With HSE06 hybrid DFT, we obtain for ZnSbP [R3m] a formation enthalpy of 0.19 eV per atom.